{"formula": "triclinic Cl₈Hg₂MnRb", "sg": "P1̄", "xc": "r2SCAN+U+rVV10 shifted to the HSE06 gap", "computed onset–gap separation (E_onset − E_gap) [eV]": 0.13, "direct optical absorption onset E_onset at 10 μm⁻¹ [eV]": 3.01, "direct-transition absorption coefficient α(589 nm) [per μm]": 0.00, "maximum theoretical PV efficiency for a 0.5-micrometer-thick absorber (direct absorption only) [%]": 13.0}